Within BEEF-vdW, a neutral Ru vacancy in Nb6RuAu [Pm-3] (32-atom cell) is found to have a mean density of states in a window of roughly ±0.4 eV centred on EF of 1.022 states/eV per atom.